First-principles data

- D019 Co3Pt, transition: Curie: r2SCAN disordered spins mean-field Curie temperature from disordered spins 2417 K
- L10 FePt (space group P4/mmm, No. 123), transition: Curie: r2SCAN disordered spins mean-field Curie temperature from disordered spins 1289 K